First-principles data

We ran HSE06-D3//r2SCAN+rVV10 on SiH3(NMe2) adsorbed on bare α-quartz SiO2(0001), closed by siloxane bridges (undissociated, 0.70 molecules/nm²) (remark: not checked against measurements) and found that its energy of adsorption, negative when adsorption is favorable is -0.50 eV.